Computed values

(100) germanium substrate, originally bare with buckled dimers in a p(2×2) pattern, that has taken up 3.1 × 10¹⁴ F atoms cm⁻², recoil ejection of GeF from the surface, GeF group with 3 Ge–Ge bonds to the solid and its Ge at 1.67 Å below the outermost atom, launched as a whole along the outward normal, 1.28 nm² surface cell, T = 0 K by DFT-r2SCAN (remark: Bader's method divides the host's own bonds unreliably) → q(Ge) of the kicked atom (Bader partitioning, before recoil) 0.63 e, average Bader charge on the bonded Ge neighbours prior to recoil 0.16 e